compound & symmetry & system & method & remark & result & observed \\
\hline
zinc-blende CdS & F-43m & molybdenum interstitial (Mo_i) & r2SCAN with HSE06 band edges & a lower state may be missing; less sure for a partly filled d or f shell; an unsure finite-size correction & charge-state transition level (4+/3+) referenced to the VBM 0.32 eV; charge-state transition level (4+/3+) under the CBM 1.79 eV; charge-state transition level (3+/2+) referenced to the VBM 1.08 eV; charge-state transition level (3+/2+) under the CBM 1.02 eV & - \\
wurtzite GaN & P63mc & As on Ga's site, net spin 1 μB at charge +1 and 0 μB at charge 0 & DD-r2SCAN & one charge is never the lowest (negative U) & charge-state transition level (+/0) referenced to the VBM 2.68 eV; charge-state transition level (+/0) under the CBM 1.01 eV & GaN (P63mc): defect level above the valence band = 0.6 eV (for As, donor-like state, approximate value) \\
3C-SiC & F-43m & vacancy–boron complex (V_C–B_C), energetically preferred configuration in each charge state & DD-r2SCAN & not checked against measurements & charge-state transition level (0/-) referenced to the VBM 2.27 eV; shift per unit pressure of the (0/-1) defect level measured from the valence band edge, ET − EV -3 meV/GPa; pressure coefficient of EC − ε(0/-1) 2 meV/GPa & - \\
ZnSe & - & bromine-on-selenium substitution (Br_Se) & r2SCAN with HSE06 band edges + a hydrogenic model with r2SCAN's band mass & the host's gap may be too narrow; this method missed its lab check & charge-state transition level (+/0) referenced to the VBM 2.40 eV; charge-state transition level (+/0) under the CBM 0.02 eV & - \\
2H-MoSe2 & - & bromine-on-selenium substitution (Br_Se) & DD-RSH-CAM & a charge may not be stable; this method missed its lab check & charge-state transition level (0/-) referenced to the VBM 1.31 eV; charge-state transition level (0/-) under the CBM 0.08 eV & - \\
α-GeTe & R3m & interstitial Au & r2SCAN+rVV10 with HSE06 band edges + a hydrogenic model with r2SCAN's band mass & a lower state may be missing; spin-orbit coupling matters here, and is left out; less sure for a partly filled d or f shell; this method missed its lab check & charge-state transition level (+/0) referenced to the VBM 0.72 eV; charge-state transition level (+/0) under the CBM 0.00 eV & - \\
monoclinic ordered In0.125Al0.875N & Cm & gadolinium-on-indium substitution (Gd_In), alloy with ordered site occupancies & HSE06 & the host's gap may be too narrow; 4f levels left out & charge-state transition level (+/0) referenced to the VBM 0.38 eV; charge-state transition level (+/0) under the CBM 4.17 eV & - \\
zinc-blende Ge0.5Si0.5 & F-43m & rhodium-on-silicon substitution (Rh_Si) & r2SCAN with HSE06 band edges & less sure for a partly filled d or f shell & charge-state transition level (+/0) referenced to the VBM 0.43 eV; charge-state transition level (+/0) under the CBM 0.66 eV; charge-state transition level (0/-) referenced to the VBM 0.88 eV; charge-state transition level (0/-) under the CBM 0.21 eV & - \\